Simulation summary

r²SCAN+rVV10 run on α-cristobalite SiO2(101) with 4.9 single silanols per nm², reaction O-GaEt2* + H → O-GaEt(CH2CH2)* + H2 (hydrogen abstraction by a radical; following O-H* + GaEt3 → O-GaEt2* + C2H6; the grafted Ga is bonded to one O and one OH of the surface), 1.63 nm² cell finished: H–H separation in the transition state (bond formed in the reaction) = 0.98 Å, saddle-point distance R(C···H) of the bond broken in the reaction = 1.30 Å, lower bound for the imaginary frequency ν‡ at the saddle point = 1029 cm^-1